rev-vdW-DF2 gives the band of the Hf-O stretch of OH bonded to Hf (one mode per cell) at the reacting site before the step Hf-O-H* + Hf(NMe2)4 → Hf-O-Hf(NMe2)3* + HNMe2 (earlier: HfCl4 binds at O-H and loses Cl as HCl, then H2O replaces the grafted group's Cl with OH, releasing HCl (three times)) on Q³ α-cristobalite SiO2(101) surface (4.9 SiOH nm⁻²) (1.6 nm² cell) (remark: not checked against measurements; less sure, as it couples to atoms that were held) an IR intensity per cell from the dynamic dipole normal to the surface of 96 km/mol.